DFT results

Ta3Se in Pm-3n, #223 by WC => calculated band gap 0.00 eV
MgK2ZnH2F4 in I4/mmm by PET-MAD-S 1.6 (machine-learned potential) => bulk modulus B_0 48 GPa
Ti2NbCuAl4 in Pmmm, #47 by DFT-HSE06 => calculated band gap 0.00 eV
niobium gallium carbide MAX phase in P63/mmc, #194, +1.2% biaxial strain in the (11-20) plane by DFT-PBEsol (remark: without LO-TO splitting) => highest phonon wavenumber at q = 0 (without LO–TO splitting) 658 cm-1
MgS2 in Pa-3, -1% biaxial strain in the (001) plane by GW (G0W0@r2SCAN) => calculated band gap 4.31 eV
MnPd5 in P-62m by DFT-r2SCAN (remark: not the ground state) => cell volume per atom 15.0 Å³ per atom
NbPdGe in P-6m2, on the lattice of HfPdGe by DFT-HSE06 => density of states N(E) averaged over approximately E_F ± 0.2 eV 0.558 states/eV per atom, Fermi velocity averaged over the Fermi surface 3.463 10⁵ m/s
Mg2Cd2TeS3 in Cm, #8 by DFT-PBEsol => electron band mass 0.17 m₀
NbV2 in Fd-3m, #227 by SevenNet-l3i5 (machine-learned potential) => lowest optical phonon frequency at Γ (imaginary shown as negative) 67.57 cm-1
Ta2Mn3Si in R-3m by DFT (LDA) => magnetization M 0.42 Bohr magnetons per atom
TiAl5 in Cm, #8 by LDA (VWN) => density of states N(E) averaged over approximately E_F ± 0.2 eV 0.527 states/eV per atom
TiGaSi in Cmcm, +2.4% biaxial strain in the (001) plane, other dimensions held by DFT-PBEsol (remark: without LO-TO splitting) => highest phonon wavenumber at q = 0 (without LO–TO splitting) 380 cm-1